{"compound": "Al7BN8", "space_group": "Cm", "system": "Ce_Al center, an ordered alloy, on the 4b site with 4 N neighbours at a mean 1.90 Å", "method": "r2SCAN", "remark": "the spin is unsure", "on-site magnetic moment of Ce in the 0 charge state, integrated over the PAW sphere [μ_B]": 0.91, "on-site magnetic moment of Ce in the -1 charge state, integrated over the PAW sphere [μ_B]": 1.12, "on-site magnetic moment of Ce in the -2 charge state, integrated over the PAW sphere [μ_B]": 0.93}